Task: estimate the r2SCAN meta-GGA result for CsZnSbBr6 [P312] (remark: doubtful).
Answer: conduction-band effective mass 1.10 m_e